crystal, space group, theory, remark, highest-frequency Γ mode without LO–TO splitting [cm^-1]
CdZn3Se3Te, P3m1, GGA-PBEsol, without LO-TO splitting, 222
Au₂GeSb, Pmmn, GGA-PBEsol, without LO-TO splitting, 184
Al₃AuPt₂Zr₃, P-62m, PET-MAD-S 1.6 (machine-learned potential), doubtful: it relaxed to a cell whose proportions differ from the given one's by over 8%; without LO-TO splitting, 299
Sn3GeSSe7, Cm, PET-MAD-S 1.6+D3(BJ) (machine-learned potential), without LO-TO splitting, 308
Zr₂HfCN₂, I4/mmm, PET-OMAD-S (machine-learned potential), without LO-TO splitting, 584
Ti3Ru, Fm-3m, PET-OMat-S (machine-learned potential), without LO-TO splitting, 236
AlCu₂PtSc₄, R-3m, GGA-PBEsol, without LO-TO splitting, 313
RhSrO₆At, P312, PET-MAD-S 1.6 (machine-learned potential), without LO-TO splitting, 619
Ru5Ni3, P3m1, r2SCAN meta-GGA, without LO-TO splitting, 282
Pt₅Fe₄Nb, P4/mmm, GGA-PBEsol, without LO-TO splitting, 264
MgYNi2Si2, P-3m1, GGA-PBEsol, without LO-TO splitting, 367
NiScLaS₃, P2₁/m, GGA-PBEsol, without LO-TO splitting, 345
TiHfB₄, I-4m2, GGA-PBEsol, without LO-TO splitting, 916
MnFeHfSi2, I-4m2, GGA-PBEsol, without LO-TO splitting, 503
Zr₅Hf₄Mg, P4/mmm, GGA-PBEsol, without LO-TO splitting, 226
Rb₂Se₅, C2/m, GGA-PBEsol, without LO-TO splitting, 247
Ga₃PtSr₃Ge₂, P-62m, MACE-MPA-0 (machine-learned potential), without LO-TO splitting, 161
Cd₄S₃Te, Cm, GGA-PBEsol, without LO-TO splitting, 278
Cu₂NiCo₂, R-3m, GGA-PBEsol, without LO-TO splitting, 287
NbZrSe₄, P2/m, rVV10, without LO-TO splitting, 262
CuPt₂Ti, P4/mmm, MACE-MPA-0 (machine-learned potential), without LO-TO splitting, 255
Ni₅Pt₄, I4/mmm, SevenNet-0 (machine-learned potential), without LO-TO splitting, 256
AlAgY, P-6m2, GGA-PBEsol, without LO-TO splitting, 282
Co₆BaAs₄, I4/mmm, GGA-PBEsol, without LO-TO splitting, 323